DFT results

Compound	Symmetry	Case	Functional	Result
Ba3Ge6O9N4	P3	-	r²SCAN	static relative permittivity 10.7
AgHg2InS4	Cm, no. 8	-	r²SCAN+rVV10	d_NN(In–S) 2.43 Å; d_NN(Hg–S) 2.49 Å; d_NN(Ag–S) 2.50 Å
Al2GeTe4	I-4, no. 82	-	r²SCAN+rVV10 and r²SCAN	frequency of the most intense Raman mode 119 cm-1; % of total integrated Raman intensity in the dominant peak 37; scattering efficiency per unit path length and solid angle of the strongest Raman peak 5600 ×10⁻⁹ per cm per sr; total Raman scattering efficiency 15000 ×10⁻⁹ per cm per sr; directionally averaged high-frequency permittivity 9.28
Ag2ScAlSe4	Pmn2_1, no. 31	at T = 300 K	r²SCAN+rVV10	Λ_median of heat-carrying phonons 2.6 nm; median velocity of the phonons responsible for heat conduction 1.1 km s⁻¹; median relaxation time of heat-carrying phonons 2.8 ps